We ran DFT-PBEsol on Ti2VO5 (C2/c) (remark: doubtful: it relaxed to a cell whose proportions differ from the given one's by over 8%) and found that its calculated gap between filled and empty levels is 0.000 eV.

When Cl_{S} (next to 4 Ba and 2 La) in La3Ba5S8 (R-3m) (site fraction 1/16) is calculated with r2SCAN+D3(BJ)-ATM, the substitution energy is 0.74 eV.

When Ga3BP4 (Amm2) is calculated with SOGGA, the calculated widest gap near the Fermi level is 0.762 eV and the calculated gap between filled and empty levels is 0.762 eV.

When the (110) surface plane of Tl2GeF6 (Fm-3m) (9.0 Å slab) is calculated with hybrid DFT (HSE06) (remark: doubtful: it includes the strain energy of another functional's geometry), the surface energy is 0.09 J/m².